Calculated properties

Ga8InZn6 (space group R-3) by r2SCAN -> ε″ (interband, 0.5 eV) 201, ε″ (interband, 0.75 eV) 146, ε″ (interband, 1 eV) 103, ε″ (interband, 1.25 eV) 70, ε″ (interband, 1.5 eV) 54, ε″ (interband, 2 eV) 31
W7V (space group P4/mmm) by r2SCAN -> ε″ (interband, 3 eV) 20, ε″ (interband, 5 eV) 24
Bi2RhZr4 (space group I4/mcm) by r2SCAN -> ε″ (interband, 0.5 eV) 37, ε″ (interband, 0.75 eV) 40, ε″ (interband, 1 eV) 37, ε″ (interband, 1.25 eV) 28, ε″ (interband, 1.5 eV) 28, ε″ (interband, 2 eV) 19
AlGa2Ti (space group I4/mmm) by r2SCAN -> ε″ (interband, 3 eV) 25, ε″ (interband, 5 eV) 19
Au2PdMg8 (space group C2/m) by r2SCAN -> ε″ (interband, 0.5 eV) 115, ε″ (interband, 0.75 eV) 50, ε″ (interband, 1 eV) 30, ε″ (interband, 1.25 eV) 20, ε″ (interband, 1.5 eV) 17, ε″ (interband, 2 eV) 17
Pd4Mg3Sr2 (space group Cmce) by r2SCAN -> ε″ (interband, 0.5 eV) 106, ε″ (interband, 0.75 eV) 58, ε″ (interband, 1 eV) 36, ε″ (interband, 1.25 eV) 26, ε″ (interband, 1.5 eV) 18, ε″ (interband, 2 eV) 11
SnPd2Ti2 (space group R-3m) by r2SCAN -> ε″ (interband, 3 eV) 14, ε″ (interband, 5 eV) 9.3
Pd8Hf2P (space group Immm) by r2SCAN -> ε″ (interband, 0.5 eV) 29, ε″ (interband, 0.75 eV) 27, ε″ (interband, 1 eV) 22, ε″ (interband, 1.25 eV) 19, ε″ (interband, 1.5 eV) 17, ε″ (interband, 2 eV) 18
ZrB (space group Pnma) by r2SCAN -> ε″ (interband, 3 eV) 13, ε″ (interband, 5 eV) 9.9
BiPd6Ca (space group P4/mmm) by r2SCAN -> ε″ (interband, 0.5 eV) 28, ε″ (interband, 0.75 eV) 33, ε″ (interband, 1 eV) 29, ε″ (interband, 1.25 eV) 31, ε″ (interband, 1.5 eV) 41, ε″ (interband, 2 eV) 23
Zr2ZnC (space group R-3m) by r2SCAN -> ε″ (interband, 0.5 eV) 20, ε″ (interband, 0.75 eV) 27, ε″ (interband, 1 eV) 26, ε″ (interband, 1.25 eV) 30, ε″ (interband, 1.5 eV) 22, ε″ (interband, 2 eV) 13
Pd12YLa3 (space group P4/mmm) by r2SCAN -> ε″ (interband, 0.5 eV) 4.3, ε″ (interband, 0.75 eV) 1.1, ε″ (interband, 1 eV) 0.58, ε″ (interband, 1.25 eV) 0.53, ε″ (interband, 1.5 eV) 1.3, ε″ (interband, 2 eV) 18
Ga12FeDy4 (space group Im-3m) by r2SCAN -> ε″ (interband, 3 eV) 17, ε″ (interband, 5 eV) 7.6
Cu6Se2S (space group C2/m) by r2SCAN -> ε″ (interband, 0.5 eV) 0.61, ε″ (interband, 0.75 eV) 3.3, ε″ (interband, 1 eV) 6.4, ε″ (interband, 1.25 eV) 6.7, ε″ (interband, 1.5 eV) 7.6, ε″ (interband, 2 eV) 11
Fr2Rh3O4 (space group Fmmm) by r2SCAN -> ε″ (interband, 0.5 eV) 24, ε″ (interband, 0.75 eV) 4.8, ε″ (interband, 1 eV) 1.6, ε″ (interband, 1.25 eV) 0.52, ε″ (interband, 1.5 eV) 4.1, ε″ (interband, 2 eV) 1.9
LaRu2Ga5 (space group Immm) by r2SCAN -> ε″ (interband, 3 eV) 10, ε″ (interband, 5 eV) 9.2